First-principles data

Task: estimate the PBEsol on rescaled r²SCAN geometries result for the V_Si–H complex in hexagonal Ti3SiC2 [P63/mmc, #194] (H adjacent to 3 Ti) (remark: not checked against measurements).
Answer: Eb of interstitial H to the vacancy (no ZPE, Eb > 0 for attraction) 1.06 eV and zero-point-corrected vacancy binding energy E_bind of interstitial H (ZPE from r2SCAN, positive when binding is favorable) 0.98 eV